Calculated properties

Compound & Space group & Case & Theory & Result \\
\hline
NbAl$_5$ & P6$_3$22, no. 182 & [0001] axis strained uniaxially by -0.8% & PBE & lattice constant a 5.022 Å; lattice constant c 8.978 Å; density 3.858 g/cm³; mean distance to the nearest neighbour 2.797 Å; shortest distance from Al to its first shell of neighbours 2.794 Å; longest distance from Al to its first shell of neighbours 2.934 Å \\
K$_3$Mn$_2$NiO$_6$ & P-1, no. 2 & - & PBE+U & lattice constant a 6.359 Å; lattice constant b 7.521 Å; lattice constant c 8.545 Å \\
RbNa$_2$Fe$_2$F$_7$ & I4/mmm, no. 139 & - & PBE+U & lattice constant a 4.235 Å; lattice constant c 19.80 Å \\
Sr$_2$TiNbO$_6$ & P4/mmm, no. 123 & - & PBE & lattice constant a 4.005 Å; lattice constant c 8.002 Å; density 5.330 g/cm³; mean distance to the nearest neighbour 2.147 Å \\
InGa$_2$Sb$_3$ & P3m1, no. 156 & - & PBEsol & lattice constant a 4.408 Å; lattice constant c 21.82 Å; density 5.604 g/cm³; mean distance to the nearest neighbour 2.691 Å \\
MgCdTe2 & P-4m2 & -1.2% uniaxial strain along [001] & PBEsol & lattice constant a 4.605 Å; lattice constant c 6.360 Å; density 4.826 g/cm³; mean distance to the nearest neighbour 2.790 Å; shortest distance from Cd to its first shell of neighbours 2.813 Å; longest distance from Cd to its first shell of neighbours 2.813 Å \\
WSiC$_2$ & P6$_3$mc, no. 186 & under 5 GPa & PBEsol & lattice constant a 3.058 Å; lattice constant c 11.15 Å; density 8.679 g/cm³; mean distance to the nearest neighbour 1.916 Å \\
TiMoC & P3m1, no. 156 & [0001] axis strained uniaxially by -0.5% & PBEsol & lattice constant a 2.991 Å; lattice constant c 4.753 Å; density 7.028 g/cm³; mean distance to the nearest neighbour 2.100 Å; shortest distance from Ti to its first shell of neighbours 2.096 Å; longest distance from Ti to its first shell of neighbours 2.096 Å \\
Ga$_6$AlSb$_7$ & Imm2, no. 44 & +0.5% (001) biaxial strain & r²SCAN & lattice constant a 4.369 Å; lattice constant b 30.55 Å; lattice constant c 6.107 Å; density 5.286 g/cm³; mean distance to the nearest neighbour 2.661 Å; shortest distance from Sb to its first shell of neighbours 2.659 Å \\
Mg$_3$Co$_3$Al$_7$ & P6$_3$/mmc, no. 194 & - & PBE & lattice constant a 7.919 Å; lattice constant c 7.422 Å \\
In2Ga2AlAs5 & Imm2 & +3.6% biaxial strain in the (001) plane & PBEsol & lattice constant a 4.271 Å; lattice constant b 4.275 Å; lattice constant c 28.11 Å; density 4.987 g/cm³; mean distance to the nearest neighbour 2.532 Å; shortest distance from As to its first shell of neighbours 2.500 Å \\
SnPtS$_2$Se$_2$ & Pm, no. 6 & +1.5% (001) biaxial strain & PBE+D3(BJ) & lattice constant a 6.511 Å; lattice constant b 3.765 Å; lattice constant c 10.49 Å; density 6.923 g/cm³; mean distance to the nearest neighbour 2.555 Å; shortest distance from Pt to its first shell of neighbours 2.449 Å \\